Relaxed structures from a DFT study of Fe at the Σ5 (210)[001] symmetric tilt grain boundary in bcc Mo

They can include metastable forms and reference structures, such as a clean host or a free molecule. Learned potentials proposed many of the starting structures, and made any amorphous part.

A periodic cell (1 Fe and 145 Mo atoms, net moment 2.4 μB), relaxed in r2SCAN with the first 21 atoms held:
146
Lattice="12.6031 0 0 0 7.0453 0 0 0 26.1918" pbc="T T T"
Mo 9.452 1.679 0
Mo 4.401 1.765 0.131
Mo 6.965 1.769 0.29
Mo 2.405 4.184 1.033
Mo 5.536 4.225 1.046
Mo 8.645 4.182 1.039
Mo 11.814 4.15 1.012
Mo 0.781 6.439 1.406
Mo 10.29 6.401 1.434
Mo 7.126 6.347 1.508
Mo 3.927 6.376 1.476
Mo 11.779 6.347 24.684
Mo 2.375 6.376 24.716
Mo 5.52 6.439 24.786
Mo 8.614 6.401 24.758
Mo 0.765 4.225 25.146
Mo 3.897 4.184 25.158
Mo 7.091 4.15 25.18
Mo 10.26 4.182 25.152
Mo 11.94 1.769 25.902
Mo 1.901 1.765 26.061
Mo 11.819 1.422 2.28
Mo 2.425 1.411 2.376
Mo 5.526 1.39 2.488
Mo 8.659 1.394 2.453
Mo 0.811 3.532 3.037
Mo 10.241 3.528 3.043
Mo 3.971 3.54 3.079
Mo 7.09 3.529 3.09
Mo 2.375 5.67 3.713
Mo 5.522 5.659 3.75
Mo 8.678 5.656 3.723
Mo 11.834 5.669 3.668
Mo 0.799 0.699 4.416
Mo 10.263 0.692 4.423
Mo 3.941 0.701 4.461
Mo 7.098 0.698 4.468
Mo 11.827 2.833 5.118
Mo 2.371 2.836 5.157
Mo 5.515 2.841 5.206
Mo 8.672 2.835 5.167
Mo 0.8 4.938 5.829
Mo 10.251 4.938 5.824
Mo 3.941 4.946 5.866
Mo 7.092 4.946 5.862
Mo 11.829 0.002 6.517
Mo 2.369 0.008 6.569
Mo 5.509 0.006 6.595
Mo 8.669 0.005 6.553
Mo 10.247 2.106 7.244
Mo 0.796 2.111 7.261
Mo 3.935 2.117 7.296
Mo 7.088 2.115 7.284
Mo 8.667 4.217 7.937
Mo 11.822 4.213 7.907
Mo 2.365 4.216 7.97
Mo 5.51 4.223 7.996
Mo 10.242 6.354 8.638
Mo 0.798 6.355 8.657
Mo 3.935 6.356 8.704
Mo 7.076 6.361 8.682
Mo 2.363 1.396 9.446
Mo 5.501 1.389 9.442
Mo 8.66 1.397 9.384
Mo 11.819 1.396 9.362
Mo 10.247 3.519 10.014
Mo 0.774 3.51 10.052
Mo 3.913 3.528 10.091
Mo 7.097 3.525 10.062
Mo 8.679 5.658 10.647
Mo 11.814 5.654 10.616
Mo 2.306 5.631 10.75
Mo 5.513 5.632 10.818
Mo 0.823 0.662 11.637
Mo 10.227 0.702 11.603
Mo 3.93 0.597 11.722
Mo 7.04 0.651 11.664
Fe 2.321 2.797 12.022
Mo 11.813 2.828 12.052
Mo 5.519 2.889 12.077
Mo 8.692 2.859 12.06
Mo 10.343 5.278 12.807
Mo 0.288 5.327 12.988
Mo 7.844 5.362 13.085
Mo 2.786 5.123 13.228
Mo 5.356 5.275 13.374
Mo 0.856 2.846 14.088
Mo 3.948 2.776 14.108
Mo 7.061 2.869 14.131
Mo 10.239 2.9 14.104
Mo 8.711 0.644 14.528
Mo 11.808 0.625 14.487
Mo 2.344 0.665 14.516
Mo 5.55 0.699 14.586
Mo 10.237 5.627 15.371
Mo 0.851 5.634 15.463
Mo 3.941 5.658 15.542
Mo 7.079 5.652 15.542
Mo 2.39 3.496 16.132
Mo 8.656 3.519 16.138
Mo 11.837 3.518 16.102
Mo 5.504 3.517 16.174
Mo 0.791 1.382 16.762
Mo 3.942 1.388 16.814
Mo 7.097 1.39 16.817
Mo 10.246 1.379 16.755
Mo 2.364 6.347 17.518
Mo 5.52 6.35 17.549
Mo 8.675 6.353 17.522
Mo 11.816 6.353 17.488
Mo 0.791 4.209 18.212
Mo 10.243 4.215 18.202
Mo 3.943 4.209 18.266
Mo 7.095 4.213 18.269
Mo 2.363 2.102 18.92
Mo 5.517 2.104 18.95
Mo 8.663 2.11 18.924
Mo 11.811 2.112 18.895
Mo 0.783 0 19.608
Mo 10.233 7.044 19.606
Mo 7.092 0 19.666
Mo 3.941 7.043 19.655
Mo 2.361 4.939 20.343
Mo 11.809 4.942 20.319
Mo 5.516 4.934 20.372
Mo 8.663 4.936 20.351
Mo 0.778 2.834 20.994
Mo 10.231 2.834 21.004
Mo 3.933 2.831 21.051
Mo 7.084 2.83 21.07
Mo 2.362 0.693 21.743
Mo 11.804 0.695 21.718
Mo 5.51 0.693 21.783
Mo 8.65 0.693 21.756
Mo 0.78 5.653 22.445
Mo 3.934 5.66 22.493
Mo 7.081 5.669 22.519
Mo 10.229 5.657 22.458
Mo 2.333 3.532 23.122
Mo 8.67 3.53 23.139
Mo 11.817 3.528 23.097
Mo 5.497 3.526 23.16
Mo 0.771 1.386 23.706
Mo 10.245 1.396 23.734
Mo 3.877 1.406 23.82
Mo 7.088 1.422 23.912

A slab (1 Fe and 145 Mo atoms, net moment 2.7 μB), relaxed in r2SCAN with the first 21 atoms held:
146
Lattice="12.6031 0 0 0 7.0453 0 0 0 38.36" pbc="T T F"
Mo 2.376 6.385 17.696
Mo 5.518 6.445 17.735
Mo 8.611 6.407 17.716
Mo 11.773 6.369 17.674
Mo 0.765 4.234 18.107
Mo 3.894 4.19 18.112
Mo 7.087 4.167 18.13
Mo 10.257 4.192 18.113
Mo 11.947 1.785 18.876
Mo 1.913 1.766 19.008
Mo 9.458 1.677 19.153
Mo 4.397 1.759 19.28
Mo 6.964 1.787 19.431
Mo 2.398 4.194 20.187
Mo 5.528 4.236 20.19
Mo 8.638 4.195 20.188
Mo 11.805 4.174 20.171
Mo 0.776 6.447 20.563
Mo 3.915 6.391 20.597
Mo 7.118 6.372 20.633
Mo 10.282 6.41 20.575
Mo 8.634 4.853 6.518
Mo 7.1 2.842 7.118
Mo 10.176 2.848 7.115
Mo 0.75 2.716 7.158
Mo 3.939 2.713 7.163
Mo 2.344 0.805 7.707
Mo 5.485 0.765 7.742
Mo 8.642 0.832 7.697
Mo 11.802 0.767 7.725
Mo 7.088 5.633 8.333
Mo 10.192 5.639 8.326
Mo 0.747 5.739 8.409
Mo 3.937 5.733 8.418
Mo 2.343 3.548 9.034
Mo 11.801 3.562 9.046
Mo 8.641 3.534 9.124
Mo 5.485 3.559 9.063
Mo 0.775 1.423 9.799
Mo 3.912 1.421 9.812
Mo 7.055 1.41 9.792
Mo 10.227 1.413 9.779
Mo 2.344 6.35 10.447
Mo 5.483 6.349 10.493
Mo 8.64 6.351 10.464
Mo 11.803 6.353 10.473
Mo 0.771 4.239 11.174
Mo 3.914 4.238 11.192
Mo 7.059 4.245 11.208
Mo 10.223 4.248 11.189
Mo 2.346 2.127 11.898
Mo 5.495 2.135 11.907
Mo 8.639 2.124 11.913
Mo 11.79 2.136 11.888
Mo 0.767 0.015 12.583
Mo 3.926 0.016 12.604
Mo 7.063 0.021 12.627
Mo 10.21 0.02 12.597
Mo 2.346 4.969 13.298
Mo 5.495 4.956 13.328
Mo 8.638 4.963 13.31
Mo 11.792 4.964 13.298
Mo 0.766 2.858 13.964
Mo 3.921 2.852 14.002
Mo 7.066 2.853 14.026
Mo 10.214 2.857 13.983
Mo 2.35 0.715 14.718
Mo 5.496 0.714 14.735
Mo 8.632 0.709 14.724
Mo 11.791 0.714 14.694
Mo 0.768 5.675 15.416
Mo 3.922 5.682 15.441
Mo 10.214 5.676 15.433
Mo 7.065 5.688 15.474
Mo 5.486 3.546 16.111
Mo 11.807 3.549 16.069
Mo 2.324 3.557 16.082
Mo 8.657 3.55 16.095
Mo 0.762 1.406 16.671
Mo 10.237 1.412 16.703
Mo 3.873 1.421 16.771
Mo 7.081 1.435 16.867
Mo 11.809 1.435 21.448
Mo 2.417 1.423 21.527
Mo 5.528 1.409 21.633
Mo 8.656 1.414 21.605
Mo 0.803 3.543 22.18
Mo 7.088 3.55 22.226
Mo 10.235 3.55 22.193
Mo 3.966 3.555 22.21
Mo 11.83 5.686 22.838
Mo 2.367 5.682 22.861
Mo 5.522 5.677 22.889
Mo 8.679 5.678 22.877
Mo 0.795 0.713 23.561
Mo 3.938 0.713 23.583
Mo 7.102 0.714 23.603
Mo 10.263 0.711 23.57
Mo 2.369 2.858 24.3
Mo 5.523 2.864 24.34
Mo 8.679 2.86 24.325
Mo 11.829 2.856 24.282
Mo 0.795 4.953 24.965
Mo 3.942 4.962 24.987
Mo 7.101 4.961 24.994
Mo 10.257 4.957 24.976
Mo 2.366 0.032 25.699
Mo 5.521 0.031 25.722
Mo 8.683 0.03 25.714
Mo 11.829 0.032 25.685
Mo 0.796 2.132 26.392
Mo 3.943 2.129 26.4
Mo 7.101 2.135 26.418
Mo 10.255 2.128 26.393
Mo 2.371 4.255 27.106
Mo 5.524 4.261 27.122
Mo 8.678 4.259 27.116
Mo 11.826 4.254 27.099
Mo 0.796 6.345 27.799
Mo 3.942 6.355 27.812
Mo 7.101 6.354 27.811
Mo 10.258 6.353 27.804
Mo 2.374 1.416 28.544
Mo 5.527 1.425 28.544
Mo 8.674 1.424 28.539
Mo 11.824 1.415 28.539
Mo 0.798 3.537 29.192
Mo 3.948 3.53 29.193
Mo 7.1 3.55 29.231
Mo 10.251 3.53 29.188
Mo 5.513 5.698 29.949
Mo 8.687 5.696 29.946
Mo 2.374 5.661 29.985
Mo 11.824 5.659 29.981
Mo 7.1 0.724 30.62
Mo 0.798 0.785 30.579
Mo 3.944 0.797 30.603
Mo 10.255 0.796 30.598
Mo 5.51 2.872 31.235
Mo 8.69 2.87 31.233
Mo 2.367 2.897 31.284
Mo 11.831 2.895 31.281
Mo 0.795 4.827 31.841
Mo 4 4.83 31.829
Mo 10.2 4.83 31.825
Fe 7.102 5.003 31.81

A slab (1 Fe and 145 Mo atoms, net moment 2.7 μB), relaxed in r2SCAN with the first 21 atoms held:
146
Lattice="12.6031 0 0 0 7.0453 0 0 0 38.36" pbc="T T F"
Mo 2.376 6.385 17.696
Mo 5.518 6.445 17.735
Mo 8.611 6.407 17.716
Mo 11.773 6.369 17.674
Mo 0.765 4.234 18.107
Mo 3.894 4.19 18.112
Mo 7.087 4.167 18.13
Mo 10.257 4.192 18.113
Mo 11.947 1.785 18.876
Mo 1.913 1.766 19.008
Mo 9.458 1.677 19.153
Mo 4.397 1.759 19.28
Mo 6.964 1.787 19.431
Mo 2.398 4.194 20.187
Mo 5.528 4.236 20.19
Mo 8.638 4.195 20.188
Mo 11.805 4.174 20.171
Mo 0.776 6.447 20.563
Mo 3.915 6.391 20.597
Mo 7.118 6.372 20.633
Mo 10.282 6.41 20.575
Mo 8.711 4.799 6.466
Mo 5.523 4.878 6.501
Fe 11.71 4.943 6.527
Mo 7.085 2.878 7.041
Mo 0.737 2.804 7.13
Mo 3.973 2.857 7.115
Mo 10.187 2.861 7.069
Mo 2.344 0.761 7.72
Mo 5.478 0.799 7.705
Mo 8.624 0.778 7.726
Mo 11.814 0.753 7.673
Mo 7.054 5.644 8.323
Mo 3.923 5.676 8.339
Mo 0.782 5.72 8.361
Mo 10.187 5.674 8.355
Mo 2.338 3.558 9.045
Mo 5.491 3.524 9.113
Mo 8.639 3.53 9.12
Mo 11.796 3.532 9.064
Mo 0.776 1.417 9.772
Mo 3.905 1.416 9.778
Mo 7.065 1.404 9.774
Mo 10.226 1.412 9.764
Mo 2.346 6.345 10.478
Mo 5.483 6.346 10.484
Mo 8.64 6.349 10.523
Mo 11.806 6.349 10.462
Mo 0.772 4.247 11.169
Mo 3.912 4.248 11.188
Mo 7.066 4.249 11.212
Mo 10.219 4.252 11.188
Mo 2.345 2.13 11.888
Mo 5.494 2.124 11.913
Mo 8.638 2.131 11.911
Mo 11.791 2.125 11.882
Mo 0.769 0.019 12.572
Mo 3.922 0.021 12.601
Mo 7.065 0.026 12.624
Mo 10.208 0.023 12.59
Mo 8.637 4.949 13.33
Mo 2.345 4.96 13.312
Mo 5.494 4.954 13.326
Mo 11.792 4.961 13.295
Mo 0.768 2.857 13.957
Mo 3.921 2.854 13.997
Mo 7.067 2.85 14.024
Mo 10.215 2.854 13.98
Mo 2.351 0.712 14.711
Mo 5.496 0.71 14.74
Mo 8.633 0.706 14.724
Mo 11.793 0.71 14.699
Mo 0.769 5.674 15.41
Mo 3.923 5.68 15.438
Mo 10.215 5.674 15.425
Mo 7.065 5.684 15.468
Mo 5.485 3.545 16.112
Mo 8.659 3.543 16.107
Mo 11.808 3.549 16.071
Mo 2.324 3.552 16.088
Mo 0.764 1.405 16.666
Mo 10.239 1.409 16.7
Mo 3.874 1.42 16.767
Mo 7.08 1.432 16.863
Mo 11.809 1.437 21.443
Mo 2.418 1.424 21.524
Mo 5.529 1.41 21.631
Mo 8.657 1.416 21.604
Mo 0.803 3.544 22.181
Mo 7.088 3.549 22.227
Mo 3.966 3.561 22.217
Mo 10.236 3.556 22.202
Mo 11.829 5.688 22.836
Mo 2.369 5.684 22.86
Mo 5.522 5.677 22.886
Mo 8.679 5.679 22.875
Mo 0.795 0.715 23.565
Mo 3.94 0.712 23.58
Mo 7.102 0.715 23.61
Mo 10.263 0.709 23.567
Mo 2.37 2.857 24.298
Mo 5.524 2.863 24.338
Mo 8.678 2.859 24.324
Mo 11.829 2.855 24.28
Mo 0.795 4.952 24.959
Mo 3.944 4.971 25.004
Mo 7.102 4.96 24.991
Mo 10.256 4.966 24.994
Mo 2.364 0.026 25.696
Mo 5.524 0.026 25.719
Mo 8.681 0.025 25.712
Mo 11.833 0.026 25.681
Mo 0.797 2.14 26.397
Mo 3.944 2.118 26.396
Mo 7.102 2.14 26.417
Mo 10.255 2.118 26.389
Mo 2.368 4.252 27.104
Mo 5.527 4.255 27.122
Mo 8.676 4.253 27.115
Mo 11.83 4.25 27.096
Mo 0.797 6.35 27.78
Mo 7.101 6.353 27.802
Mo 10.253 6.356 27.849
Mo 3.946 6.357 27.857
Mo 2.365 1.417 28.521
Mo 5.532 1.419 28.535
Mo 8.671 1.419 28.529
Mo 11.834 1.416 28.517
Mo 3.948 3.53 29.179
Mo 10.252 3.529 29.174
Mo 0.799 3.573 29.223
Mo 7.1 3.576 29.241
Mo 2.381 5.665 29.964
Mo 5.514 5.671 29.972
Mo 8.687 5.67 29.968
Mo 11.82 5.663 29.96
Mo 0.797 0.762 30.543
Mo 7.1 0.763 30.559
Mo 3.947 0.86 30.631
Mo 10.252 0.86 30.626
Mo 2.388 2.845 31.201
Mo 8.7 2.849 31.203
Mo 11.811 2.843 31.199
Mo 5.501 2.85 31.206
Mo 3.941 4.856 31.766
Mo 10.26 4.857 31.761

A slab (1 Fe and 146 Mo atoms, net moment 2.7 μB), relaxed in r2SCAN with the first 21 atoms held:
147
Lattice="12.6031 0 0 0 7.0453 0 0 0 38.36" pbc="T T F"
Mo 2.376 6.385 17.696
Mo 5.518 6.445 17.735
Mo 8.611 6.407 17.716
Mo 11.773 6.369 17.674
Mo 0.765 4.234 18.107
Mo 3.894 4.19 18.112
Mo 7.087 4.167 18.13
Mo 10.257 4.192 18.113
Mo 11.947 1.785 18.876
Mo 1.913 1.766 19.008
Mo 9.458 1.677 19.153
Mo 4.397 1.759 19.28
Mo 6.964 1.787 19.431
Mo 2.398 4.194 20.187
Mo 5.528 4.236 20.19
Mo 8.638 4.195 20.188
Mo 11.805 4.174 20.171
Mo 0.776 6.447 20.563
Mo 3.915 6.391 20.597
Mo 7.118 6.372 20.633
Mo 10.282 6.41 20.575
Mo 5.482 4.864 6.5
Mo 8.651 4.862 6.497
Mo 0.768 2.694 7.139
Mo 3.972 2.866 7.113
Mo 7.067 2.871 7.06
Mo 10.162 2.869 7.109
Mo 2.329 0.793 7.702
Mo 5.486 0.787 7.721
Mo 8.65 0.787 7.716
Mo 11.809 0.794 7.699
Mo 7.067 5.639 8.32
Mo 3.933 5.658 8.335
Mo 10.203 5.66 8.33
Mo 0.767 5.751 8.42
Mo 2.341 3.554 9.048
Mo 11.796 3.555 9.044
Mo 5.493 3.531 9.12
Mo 8.642 3.531 9.116
Mo 0.767 1.429 9.794
Mo 3.904 1.417 9.777
Mo 7.067 1.399 9.782
Mo 10.232 1.418 9.771
Mo 2.331 6.35 10.459
Mo 5.479 6.351 10.503
Mo 8.656 6.351 10.497
Mo 11.806 6.351 10.455
Mo 0.767 4.241 11.176
Mo 3.912 4.249 11.189
Mo 10.224 4.25 11.18
Mo 7.067 4.251 11.216
Mo 2.346 2.129 11.891
Mo 5.497 2.129 11.915
Mo 8.637 2.128 11.91
Mo 11.792 2.128 11.886
Mo 0.77 0.018 12.575
Mo 3.926 0.022 12.603
Mo 7.065 0.027 12.628
Mo 10.208 0.021 12.59
Mo 2.346 4.964 13.306
Mo 5.496 4.955 13.329
Mo 8.637 4.956 13.322
Mo 11.792 4.965 13.296
Mo 0.768 2.857 13.96
Mo 3.921 2.855 13.999
Mo 7.067 2.851 14.026
Mo 10.214 2.857 13.978
Mo 2.351 0.713 14.714
Mo 5.495 0.711 14.736
Mo 8.633 0.708 14.724
Mo 11.792 0.713 14.699
Mo 0.769 5.676 15.411
Mo 3.923 5.681 15.441
Mo 10.214 5.675 15.427
Mo 7.065 5.686 15.47
Mo 5.485 3.545 16.111
Mo 8.659 3.547 16.102
Mo 2.324 3.555 16.086
Mo 11.808 3.551 16.071
Mo 0.764 1.407 16.667
Mo 10.239 1.412 16.7
Mo 3.874 1.421 16.77
Mo 7.082 1.432 16.865
Mo 11.808 1.435 21.447
Mo 2.417 1.422 21.526
Mo 5.528 1.408 21.633
Mo 8.656 1.413 21.605
Mo 0.802 3.543 22.18
Mo 7.088 3.549 22.225
Mo 10.236 3.549 22.193
Mo 3.966 3.555 22.21
Mo 11.83 5.686 22.838
Mo 2.367 5.682 22.861
Mo 5.522 5.676 22.889
Mo 8.68 5.678 22.878
Mo 0.795 0.712 23.561
Mo 3.938 0.712 23.583
Mo 7.102 0.713 23.602
Mo 10.264 0.709 23.57
Mo 2.369 2.856 24.3
Mo 5.523 2.863 24.34
Mo 8.679 2.858 24.325
Mo 11.829 2.855 24.282
Mo 0.795 4.951 24.964
Mo 3.942 4.96 24.987
Mo 7.102 4.959 24.994
Mo 10.257 4.955 24.976
Mo 2.366 0.03 25.699
Mo 5.521 0.03 25.722
Mo 8.683 0.028 25.714
Mo 11.83 0.03 25.685
Mo 0.797 2.13 26.391
Mo 3.944 2.127 26.4
Mo 7.101 2.133 26.418
Mo 10.255 2.126 26.393
Mo 2.371 4.253 27.106
Mo 5.524 4.258 27.122
Mo 8.678 4.257 27.116
Mo 11.827 4.252 27.098
Mo 0.797 6.343 27.799
Mo 3.942 6.353 27.812
Mo 7.101 6.351 27.811
Mo 10.257 6.351 27.804
Mo 2.374 1.414 28.544
Mo 5.528 1.422 28.544
Mo 8.674 1.421 28.539
Mo 11.824 1.413 28.539
Mo 0.798 3.534 29.191
Mo 3.948 3.528 29.193
Mo 7.1 3.548 29.23
Mo 10.251 3.527 29.188
Mo 5.513 5.695 29.949
Mo 8.687 5.693 29.945
Mo 2.375 5.658 29.985
Mo 11.825 5.657 29.981
Mo 7.1 0.723 30.618
Mo 0.798 0.782 30.579
Mo 3.944 0.794 30.603
Mo 10.255 0.793 30.598
Mo 5.511 2.87 31.236
Mo 8.69 2.868 31.234
Mo 2.368 2.894 31.284
Mo 11.83 2.892 31.28
Mo 0.795 4.825 31.841
Mo 4 4.828 31.829
Mo 10.2 4.827 31.825
Fe 7.102 5 31.81

A slab (1 Fe and 146 Mo atoms, net moment 2.7 μB), relaxed in r2SCAN with the first 21 atoms held:
147
Lattice="12.6031 0 0 0 7.0453 0 0 0 38.36" pbc="T T F"
Mo 2.376 6.385 17.696
Mo 5.518 6.445 17.735
Mo 8.611 6.407 17.716
Mo 11.773 6.369 17.674
Mo 0.765 4.234 18.107
Mo 3.894 4.19 18.112
Mo 7.087 4.167 18.13
Mo 10.257 4.192 18.113
Mo 11.947 1.785 18.876
Mo 1.913 1.766 19.008
Mo 9.458 1.677 19.153
Mo 4.397 1.759 19.28
Mo 6.964 1.787 19.431
Mo 2.398 4.194 20.187
Mo 5.528 4.236 20.19
Mo 8.638 4.195 20.188
Mo 11.805 4.174 20.171
Mo 0.776 6.447 20.563
Mo 3.915 6.391 20.597
Mo 7.118 6.372 20.633
Mo 10.282 6.41 20.575
Mo 5.423 4.804 6.47
Fe 2.43 4.948 6.529
Mo 8.609 4.882 6.498
Mo 7.05 2.882 7.041
Mo 0.799 2.81 7.13
Mo 3.949 2.863 7.072
Mo 10.16 2.865 7.112
Mo 2.323 0.757 7.676
Mo 5.511 0.782 7.73
Mo 8.658 0.803 7.701
Mo 11.795 0.767 7.718
Mo 7.08 5.649 8.324
Mo 10.214 5.683 8.335
Mo 0.752 5.724 8.361
Mo 3.949 5.677 8.36
Mo 11.799 3.565 9.042
Mo 2.341 3.536 9.067
Mo 5.497 3.534 9.124
Mo 8.645 3.528 9.109
Mo 0.759 1.422 9.772
Mo 3.91 1.415 9.771
Mo 7.07 1.408 9.774
Mo 10.231 1.421 9.772
Mo 2.332 6.353 10.467
Mo 5.495 6.353 10.528
Mo 8.652 6.35 10.479
Mo 11.792 6.35 10.474
Mo 0.763 4.251 11.169
Mo 3.917 4.255 11.197
Mo 7.068 4.253 11.212
Mo 10.224 4.252 11.18
Mo 2.348 2.13 11.887
Mo 5.496 2.135 11.916
Mo 8.64 2.127 11.908
Mo 11.794 2.133 11.883
Mo 0.771 0.022 12.573
Mo 3.927 0.027 12.603
Mo 7.066 0.03 12.624
Mo 10.213 0.024 12.588
Mo 2.348 4.964 13.305
Mo 5.496 4.95 13.337
Mo 8.639 4.958 13.319
Mo 11.794 4.963 13.302
Mo 0.768 2.861 13.956
Mo 3.92 2.855 14.001
Mo 7.067 2.853 14.024
Mo 10.214 2.858 13.976
Mo 2.35 0.713 14.714
Mo 5.496 0.711 14.735
Mo 8.632 0.709 14.729
Mo 11.792 0.714 14.696
Mo 0.769 5.676 15.41
Mo 3.923 5.682 15.439
Mo 10.215 5.677 15.425
Mo 7.066 5.686 15.468
Mo 5.487 3.543 16.116
Mo 8.661 3.549 16.104
Mo 11.808 3.549 16.073
Mo 2.324 3.555 16.085
Mo 0.764 1.407 16.666
Mo 10.24 1.413 16.698
Mo 3.875 1.42 16.77
Mo 7.084 1.433 16.862
Mo 11.807 1.435 21.443
Mo 2.417 1.422 21.524
Mo 5.529 1.409 21.633
Mo 8.655 1.414 21.605
Mo 0.802 3.542 22.18
Mo 7.088 3.549 22.226
Mo 3.967 3.556 22.212
Mo 10.234 3.551 22.195
Mo 11.829 5.686 22.836
Mo 2.368 5.681 22.859
Mo 5.521 5.676 22.888
Mo 8.68 5.678 22.877
Mo 0.795 0.71 23.564
Mo 3.939 0.711 23.581
Mo 7.102 0.713 23.604
Mo 10.263 0.709 23.569
Mo 2.37 2.854 24.297
Mo 5.522 2.862 24.341
Mo 8.68 2.858 24.326
Mo 11.828 2.853 24.279
Mo 0.795 4.946 24.959
Mo 3.942 4.963 24.992
Mo 7.101 4.961 24.993
Mo 10.257 4.957 24.981
Mo 2.364 0.027 25.695
Mo 5.521 0.025 25.722
Mo 8.683 0.023 25.715
Mo 11.832 0.028 25.681
Mo 0.797 2.133 26.387
Mo 3.942 2.122 26.401
Mo 7.101 2.131 26.417
Mo 10.257 2.121 26.395
Mo 2.371 4.253 27.1
Mo 5.529 4.253 27.125
Mo 8.672 4.252 27.118
Mo 11.826 4.251 27.092
Mo 0.796 6.346 27.771
Mo 7.101 6.344 27.824
Mo 10.242 6.348 27.822
Mo 3.958 6.35 27.829
Mo 2.376 1.407 28.536
Mo 5.536 1.424 28.535
Mo 8.666 1.423 28.53
Mo 11.823 1.406 28.531
Mo 0.798 3.531 29.182
Mo 3.951 3.525 29.197
Mo 10.248 3.525 29.192
Mo 7.1 3.567 29.246
Mo 2.379 5.654 29.972
Mo 5.527 5.697 29.957
Mo 8.673 5.696 29.953
Mo 11.82 5.652 29.968
Mo 0.798 0.769 30.572
Mo 3.968 0.803 30.61
Mo 7.1 0.765 30.575
Mo 10.231 0.802 30.605
Mo 5.474 2.872 31.192
Mo 8.726 2.87 31.19
Mo 2.352 2.882 31.272
Mo 11.847 2.88 31.269
Mo 3.91 4.89 31.801
Mo 10.29 4.892 31.797
Mo 0.795 4.775 31.854

A slab (1 Fe and 146 Mo atoms, net moment 2.9 μB), relaxed in r2SCAN with the first 21 atoms held:
147
Lattice="12.6031 0 0 0 7.0453 0 0 0 38.36" pbc="T T F"
Mo 2.376 6.385 17.696
Mo 5.518 6.445 17.735
Mo 8.611 6.407 17.716
Mo 11.773 6.369 17.674
Mo 0.765 4.234 18.107
Mo 3.894 4.19 18.112
Mo 7.087 4.167 18.13
Mo 10.257 4.192 18.113
Mo 11.947 1.785 18.876
Mo 1.913 1.766 19.008
Mo 9.458 1.677 19.153
Mo 4.397 1.759 19.28
Mo 6.964 1.787 19.431
Mo 2.398 4.194 20.187
Mo 5.528 4.236 20.19
Mo 8.638 4.195 20.188
Mo 11.805 4.174 20.171
Mo 0.776 6.447 20.563
Mo 3.915 6.391 20.597
Mo 7.118 6.372 20.633
Mo 10.282 6.41 20.575
Mo 5.482 4.862 6.5
Mo 8.651 4.861 6.497
Mo 0.768 2.692 7.139
Mo 3.972 2.865 7.113
Mo 7.068 2.87 7.06
Mo 10.162 2.867 7.109
Mo 2.329 0.792 7.703
Mo 5.486 0.786 7.721
Mo 8.65 0.785 7.716
Mo 11.81 0.793 7.699
Mo 7.067 5.638 8.32
Mo 3.934 5.657 8.335
Mo 10.203 5.658 8.33
Mo 0.767 5.749 8.42
Mo 2.341 3.552 9.048
Mo 11.796 3.554 9.044
Mo 5.494 3.53 9.12
Mo 8.642 3.529 9.116
Mo 0.768 1.427 9.794
Mo 3.904 1.416 9.778
Mo 7.067 1.397 9.782
Mo 10.232 1.416 9.771
Mo 2.332 6.349 10.459
Mo 5.479 6.349 10.503
Mo 8.656 6.349 10.497
Mo 11.806 6.35 10.455
Mo 0.767 4.24 11.176
Mo 3.912 4.248 11.189
Mo 7.067 4.25 11.216
Mo 10.225 4.249 11.18
Mo 2.347 2.128 11.891
Mo 5.497 2.128 11.915
Mo 8.637 2.127 11.91
Mo 11.792 2.127 11.886
Mo 0.77 0.017 12.575
Mo 3.926 0.021 12.603
Mo 7.066 0.026 12.628
Mo 10.209 0.02 12.59
Mo 2.347 4.963 13.306
Mo 5.496 4.954 13.329
Mo 8.637 4.955 13.322
Mo 11.793 4.964 13.295
Mo 7.067 2.85 14.027
Mo 0.768 2.857 13.96
Mo 3.921 2.855 13.999
Mo 10.214 2.856 13.978
Mo 2.351 0.713 14.714
Mo 5.496 0.711 14.736
Mo 8.633 0.708 14.725
Mo 11.792 0.712 14.699
Mo 0.769 5.675 15.411
Mo 3.923 5.681 15.441
Mo 10.214 5.675 15.427
Mo 7.066 5.685 15.47
Mo 5.486 3.545 16.111
Mo 8.659 3.546 16.103
Mo 2.324 3.555 16.086
Mo 11.808 3.551 16.071
Mo 0.764 1.406 16.666
Mo 10.239 1.411 16.7
Mo 3.874 1.421 16.77
Mo 7.082 1.432 16.865
Mo 11.807 1.437 21.444
Mo 2.417 1.424 21.524
Mo 5.527 1.409 21.63
Mo 8.656 1.416 21.606
Mo 0.802 3.544 22.182
Mo 3.967 3.558 22.213
Mo 7.087 3.55 22.226
Mo 10.234 3.553 22.198
Mo 11.829 5.689 22.837
Mo 2.368 5.684 22.855
Mo 5.522 5.68 22.884
Mo 8.679 5.679 22.874
Mo 0.794 0.713 23.565
Mo 3.939 0.715 23.582
Mo 7.102 0.717 23.605
Mo 10.263 0.71 23.571
Mo 2.367 2.858 24.297
Mo 5.521 2.865 24.333
Mo 8.68 2.861 24.328
Mo 11.827 2.855 24.281
Mo 0.793 4.95 24.961
Mo 3.941 4.966 24.991
Mo 7.102 4.964 24.992
Mo 10.258 4.96 24.984
Mo 2.361 0.028 25.688
Mo 5.521 0.029 25.72
Mo 8.683 0.022 25.71
Mo 11.83 0.031 25.684
Mo 0.796 2.14 26.39
Mo 3.941 2.128 26.4
Mo 7.102 2.137 26.419
Mo 10.257 2.127 26.398
Mo 11.823 4.25 27.096
Mo 2.368 4.259 27.1
Mo 5.528 4.255 27.119
Mo 8.674 4.257 27.122
Mo 7.097 6.348 27.822
Mo 0.8 6.355 27.772
Mo 3.96 6.357 27.827
Mo 10.236 6.358 27.823
Mo 2.385 1.416 28.517
Mo 5.534 1.433 28.539
Mo 8.656 1.427 28.514
Mo 11.822 1.409 28.539
Mo 0.806 3.533 29.2
Mo 3.953 3.534 29.19
Mo 10.235 3.518 29.213
Mo 7.095 3.575 29.25
Mo 11.819 5.634 29.931
Mo 5.527 5.691 29.95
Mo 2.381 5.66 29.962
Mo 8.668 5.698 29.95
Mo 0.819 0.736 30.605
Mo 3.956 0.831 30.598
Mo 7.106 0.789 30.556
Mo 10.22 0.78 30.646
Mo 5.467 2.887 31.206
Mo 8.71 2.856 31.2
Mo 2.36 2.885 31.266
Mo 11.854 2.878 31.311
Mo 3.905 4.871 31.805
Mo 10.312 4.94 31.823
Mo 0.775 4.884 31.869
Fe 11.834 7.027 32.424
